Task: estimate the PET-OMAD-S (machine-learned potential) result for Zr4TeS7 (space group Cm, monoclinic) (remark: doubtful: it includes the strain energy of another functional's geometry).
Answer: mixing energy relative to ZrTe2 and ZrS2 in the P63mc structure -0.144 meV/atom